formula  symmetry  theory  result
Si2C2H3Cl5  P-1  r2SCAN+rVV10  hydrostatic pressure coefficient of the energy gap 46.0 meV/GPa; calculated volume deformation potential of the band gap a_V -0.46 eV; calculated a_V (lowest direct gap) -0.70 eV; bulk modulus of elasticity 10.0 GPa
NdBC  P212121  DFT-r2SCAN  B–C nearest-neighbor distance 1.46 angstrom; Nd–C nearest-neighbor distance 2.54 angstrom